formula & symmetry & case & method & remark & result \\
\hline
clean rutile SnO$_2$(110) surface & - & surface Sn atom (bonded to 6 O; 1.2 Å below the surface's top heavy atom; one of 6 alike) & HSE06 ΔSCF on r2SCAN+rVV10 geometries & its lab check passed, but had no case like this & E$_B$(Sn 3d5/2) − E$_B$(substrate Sn 3d5/2) -0.64 eV \\
O-covered Ir(111) (0.25 ML, fcc sites, 2×2) & - & Cl atom (bonded to Ir of the surface) of reacted SiH2Cl2 (split into ClHSi (on Ir and O), OH (with O from the slab, with no bond to the surface) and Cl (on Ir)), adsorbate coverage of 0.98 per nm² & PBEsol ΔSCF on r2SCAN+rVV10 geometries & not checked against measurements; other products may be lower & Cl 2p3/2 binding energy shift relative to Cl bonded to Si in gas-phase SiH$_2$Cl$_2$ (work function of the adsorbate-free surface added) -3.38 eV \\
thermal ALD of NiAl on Al/Ni-terminated NiAl(110) from Ni(tmeda)Cl2, then Al(N(CH3)2)3, then H2 & - & doses: 10 Pa for 2 s then 100 Pa for 10 s then 100 Pa for 10 s, with 5 s purges, tmeda: tetramethylethylenediamine & a mean-field microkinetic model on rev-vdW-DF2 (worse than guessing on published processes) & this model missed its lab check; the model has no sink for the precursor's carbon, so any that stays limits growth; by-products leave only because the model's crowding weakens their binding; self-limited growth, off the film's composition, with solid C favoured; not yet steady & net Al deposition per ALD cycle at 100 °C 0.00 atoms/nm²; net Ni deposition per ALD cycle at 100 °C 0.35 atoms/nm² \\
CuAu-ordered AlGaAs$_2$ & P$\bar{4}$m2 & Au-on-Al substitution, alloy with ordered site occupancies & DD-RSH-CAM & - & most positive thermodynamically stable charge state 1 e; lower limit of the stable charge states -2 e \\
reaction Mo((CH3)3CN)2(N(CH3)2)2* → Mo((CH3)3CN)2(N(CH3)2)* + N(CH3)2* on Mo(110) precovered with 9.1 O per nm² & - & surface cell area 1.75 nm² & harmonic transition-state theory on rev-vdW-DF2 & this method missed its lab check on clean surfaces' barriers; the saddle has no imaginary mode on a rigid slab; may be too fast, as any rise to the separated fragments isn't counted & log10 of the reactive sticking coefficient at 300 °C, neglecting site blocking by the layer 0.0 \\
HF$_2$⁻ attack on a Si(NH$_2$)$_3$-N(CH$_3$)SiH$_3$ cluster representing SiCN with Si–N bond rupture in aqueous medium & - & 3 added explicit waters, c(etchant) = 1 mol/L, along the associative path & ωB97M-V/SMD//B3LYP-D4 & this method missed its lab check & relative electronic energy of the pre-reactive complex (separated reactants set to zero) -52.0 kJ/mol; electronic energy change from the separated reactants to the first transition state (forming the Si-F bond) -41.9 kJ/mol; ΔE$_{el}$ (separated reactants → INT1 adduct) -105.6 kJ/mol; electronic energy of the hydrogen-transfer transition state (TS2) referenced to the infinitely separated reactants -38.1 kJ/mol; electronic energy change on forming the second intermediate (an adduct) from the isolated reactants -42.3 kJ/mol; third-step (H transfer) transition-state electronic energy relative to the reactants at infinite separation -38.8 kJ/mol \\
interstitial H in amorphous In-Ga-Zn-O with an In:Ga:Zn atomic ratio of 5:1:3 & - & site mean & DD-PBE0 & a learned potential made the glass; leaves out levels buried in the valence band, so may be too shallow & occupied H single-particle level referenced to the conduction band edge, charge -1 -2.32 eV \\
dissociative attachment of a free electron to TiHF$_3$ (gas phase, products TiHF$_2$⁻ and F) & - & - & PBE0-D3(BJ)//ωB97X-D3(BJ) & not checked against measurements & 0 K thermochemical limit for the reaction 4.67 eV \\
AlH3(N(CH3)3) adsorbed on Al-terminated RuAl(100) precovered with 16.7 O per nm² & - & surface cell area 1.07 nm² & rev-vdW-DF2 & the surface itself rearranges; the layer rearranges into a lower form than its reference; an adsorbed state may be short-lived; it may split as it lands; the layer has a lower arrangement that the search missed & internal Al-N bond length of the adsorbate 2.06 angstrom; internal C-N bond length of the adsorbate 1.48 angstrom; internal Al-H bond length of the adsorbate 1.61 angstrom \\
gaseous BEt2 & - & name: diethylboron & B2GP-PLYP-D3(BJ)//ωB97X-D3(BJ) & - & adiabatic ionization energy 5.84 eV \\
perovskite-type SrTiO$_3$ co-doped on the Sr sublattice with 1 Bi and 1 Na per 4 formula units & - & lowest-energy ordering sampled, stress-free Pm structure & GGA-PBEsol & not checked against measurements & lowest non-acoustic phonon frequency at the gamma point (20-atom cell, LO-TO splitting omitted) 72 cm^-1; highest zone-centre optical phonon frequency in the 20-atom cell without LO-TO splitting 821 cm^-1 \\
hexagonal GaN & - & W-on-Ga substitution, total magnetic moment 0 μB for q = +3 and 1 μB for q = +2 & DD-r2SCAN & - & (2+/3+) defect level above the top of the valence band 1.64 eV; (2+/3+) defect level below the bottom of the conduction band 2.05 eV \\